Calculated properties

Ni7O8 in Fm-3m, double counting: following, bands: r2scan, kelvin: 600, wavelength: 633 / r²SCAN+DMFT at 600 K with no U on the anions / reflectance at 633 nm by DMFT 17 % / absorption coefficient at 633 nm by DMFT 8.4 per μm / photon energy at which an insulator's absorption reaches 5 per μm by DMFT 1.4 eV / solar absorptance of an insulator's 200 nm film by DMFT 71 %
hexagonal iron gold oxide (FeAuO₂) in P6₃/mmc, double counting: following, bands: pbesol, kelvin: 600, wavelength: 633 / PBEsol+DMFT at 600 K with no U on the anions / reflectance at 633 nm by DMFT 32 % / absorption coefficient at 633 nm by DMFT 4.0 per μm / photon energy at which an insulator's absorption reaches 5 per μm by DMFT 2.0 eV / solar absorptance of an insulator's 200 nm film by DMFT 42 %
monoclinic thallium nickel titanium oxide (Tl₂NiTiO₆) in P2₁/c, double counting: following, bands: r2scan, kelvin: 600, wavelength: 633 / r²SCAN+DMFT at 600 K with no U on the anions / reflectance at 633 nm by DMFT 26 % / absorption coefficient at 633 nm by DMFT 10.1 per μm / photon energy at which an insulator's absorption reaches 5 per μm by DMFT 1.6 eV / solar absorptance of an insulator's 200 nm film by DMFT 68 %
LaVO3 in Pnma, double counting: following, bands: r2scan, kelvin: 600, wavelength: 633 / r²SCAN+DMFT at 600 K with no U on the anions (remark: as a metal, which may be false) / reflectance at 633 nm by DMFT 14 %
rhombohedral nickel manganese oxide (Ni₃MnO₆) in R3, double counting: following, bands: r2scan, kelvin: 600, wavelength: 633 / r²SCAN+DMFT at 600 K with no U on the anions / reflectance at 633 nm by DMFT 28 % / absorption coefficient at 633 nm by DMFT 19.6 per μm / photon energy at which an insulator's absorption reaches 5 per μm by DMFT 0.7 eV / solar absorptance of an insulator's 200 nm film by DMFT 93 %
monoclinic yttrium titanium oxide (YTiO₃) in P2₁, double counting: following, bands: r2scan, kelvin: 600, wavelength: 633 / r²SCAN+DMFT at 600 K with no U on the anions / reflectance at 633 nm by DMFT 41 % / absorption coefficient at 633 nm by DMFT 32.6 per μm / photon energy at which an insulator's absorption reaches 5 per μm by DMFT 0.8 eV / solar absorptance of an insulator's 200 nm film by DMFT 88 %
tetragonal titanium vanadium oxide (Ti₂VO₆) in P4₂/m, double counting: following, bands: r2scan, kelvin: 600, wavelength: 633 / r²SCAN+DMFT at 600 K with no U on the anions / reflectance at 633 nm by DMFT 21 % / absorption coefficient at 633 nm by DMFT 3.3 per μm / photon energy at which an insulator's absorption reaches 5 per μm by DMFT 2.8 eV / solar absorptance of an insulator's 200 nm film by DMFT 45 %
rhombohedral dinickel trioxide (Ni₂O₃) in R3̄, double counting: following, bands: r2scan, kelvin: 600, wavelength: 633 / r²SCAN+DMFT at 600 K with no U on the anions / reflectance at 633 nm by DMFT 38 % / absorption coefficient at 633 nm by DMFT 36.7 per μm / photon energy at which an insulator's absorption reaches 5 per μm by DMFT 0.6 eV / solar absorptance of a 200 nm film by DMFT 97 %